crystal; space group; theory; result
ordered Ba0.5Ca0.5Nb2O4; P2/c, no. 13; r2SCAN; net magnetization 0.00 Bohr magnetons per atom
Sb2PoSe2; R-3m, no. 166; rev-vdW-DF2; calculated band gap 0.00 eV
Cs2AgYF6; Fm-3m, no. 225; DD-RSH-CAM with spin-orbit coupling; calculated band gap 8.97 eV
K2PdBrF3; Amm2, no. 38; r2SCAN; net magnetization 0.00 Bohr magnetons per atom
LuNiC2; Amm2, no. 38; a learned potential, quasi-harmonic to first order, on a structure that the potential relaxed and DFT didn't; "αL (directional avg., 300 K, ML potential) 7.9 10⁻⁶/K; mean linear thermal expansion coefficient from 300 to 1000 K predicted by a machine-learning potential 9.2 10⁻⁶/K; average Grüneisen parameter at 300 K from a machine-learning potential 1.43; MLIP-predicted isochoric thermal pressure coefficient at 300 K 3.87 MPa/K; MLIP-predicted coefficient of thermal expansion αa at 300 K 12.4 10⁻⁶/K; αb (300 K, MLIP) 3.7 10⁻⁶/K"
Ti2CN; R-3m, no. 166; PBEsol; "minimum eigenvalue of the electron-phonon resistivity tensor ρe-ph at 300 K 11.74 μΩ·cm; ρ_max/ρ_min over crystal directions 1.02; electron-phonon resistivity at 77 K in the Ziman approximation 0.48 μΩ·cm; relative temperature coefficient of the electron-phonon resistivity, d(ln ρ)/dT, at 300 K 0.51 % per K; electron momentum relaxation time at 300 K (Drude model) 10.5 fs; plasma frequency (PBEsol) 6.28 eV"
CuHgAlTe3; C2221; HSE06; E_form -0.43 eV/atom
AuAlGeTe3; R3m, no. 160; r2SCAN+rVV10; cell volume per atom 28.8 Å3/atom